DFT results

hafnium zirconate (HfZrO4) (P-1, no. 2), substitutional Si impurity at the O site (Si_O), ordered alloy, 2i site coordinated by 1 Hf, 2 Zr and 1 O, mean distance 2.20 Å by DD-RSH-CAM (remark: this charge state isn't settled) → distance from the Si atom to its nearest neighbour, Hf (charge -4) 2.43 Å, displacement of the Si atom from the lattice site (charge -4) 1.31 Å